We ran PBE0-D3(BJ)//ωB97X-D3(BJ) on bond scission in a free W(CO)2(N2) molecule to form W(CO)(N2) and CO (remark: not checked against measurements; a ground state's spin is unsure) and found that its BDE(0 K) is 2.83 eV.
When the gas-phase dissociation SnH3Ph → SnH2Ph + H is calculated with r2SCAN-D4//ωB97X-D3(BJ) (remark: not checked against measurements), the BDE(0 K) is 3.04 eV.
We ran ωB97M-V//ωB97X-D3(BJ) on the gas-phase dissociation InMe(SiH3) → InMe + SiH3 (remark: not checked against measurements) and found that its BDE(0 K) is 1.13 eV.
When CClI → CCl + I (gas phase) is calculated with CCSD(T)//ωB97X-D3(BJ) (remark: not checked against measurements), the BDE(0 K) is 1.90 eV.
When bond scission in a free Co(CO)(NO)(N2) molecule to form Co(CO)(NO) and N2 is calculated with B2GP-PLYP-D3(BJ)//ωB97X-D3(BJ) (remark: not checked against measurements), the BDE(0 K) is 0.64 eV.
We ran PBE0-D3(BJ)//ωB97X-D3(BJ) on MoSF → MoS + F (gas phase) (remark: not checked against measurements) and found that its BDE(0 K) is 5.48 eV.
When the gas-phase dissociation AlCl2(NEt2) → AlCl2 + NEt2 is calculated with B2GP-PLYP-D3(BJ)//ωB97X-D3(BJ) (remark: not checked against measurements), the BDE(0 K) is 3.99 eV.
When the gas-phase dissociation AlMeEt → AlEt + CH3 is calculated with r2SCAN-D4//ωB97X-D3(BJ) (remark: not checked against measurements), the BDE(0 K) is 2.04 eV.
When the gas-phase dissociation InMe(dmp) → InMe + dmp (dmp: 3-dimethylaminopropyl) is calculated with ωB97M-V//ωB97X-D3(BJ) (remark: not checked against measurements), the BDE(0 K) is 1.55 eV.
When the gas-phase dissociation HfCp(NMe2) → HfCp + NMe2 is calculated with PBE0-D3(BJ)//ωB97X-D3(BJ) (remark: not checked against measurements), the BDE(0 K) is 3.77 eV.
We ran ωB97M-V//ωB97X-D3(BJ) on the gas-phase dissociation Fe(NO)2 → Fe(NO) + NO (remark: not checked against measurements; spin-contaminated; a ground state's spin is unsure) and found that its BDE(0 K) is 2.38 eV.
When CrO2F2 → CrOF2 + O (gas phase) is calculated with ωB97M-V//ωB97X-D3(BJ) (remark: not checked against measurements; unsure, as CCSD(T) disagrees; the double hybrid and the other functionals disagree), the BDE(0 K) is 3.43 eV.
We ran PBE0-D3(BJ)//ωB97X-D3(BJ) on the gas-phase diatomic PO dissociating to P + O (remark: not checked against measurements) and found that its BDE(0 K) is 5.95 eV.
We ran CCSD(T)//ωB97X-D3(BJ) on the gas-phase dissociation In(NMe2)2 → In(NMe2) + NMe2 (remark: not checked against measurements) and found that its BDE(0 K) is 0.64 eV.
We ran r2SCAN-D4//ωB97X-D3(BJ) on the gas-phase dissociation Mo(NtBu)2Br → Mo(NtBu)Br + NtBu (remark: not checked against measurements) and found that its BDE(0 K) is 4.42 eV.
When InHFCl → InHF + Cl (gas phase) is calculated with PBE0-D3(BJ)//ωB97X-D3(BJ) (remark: not checked against measurements), the BDE(0 K) is 3.84 eV.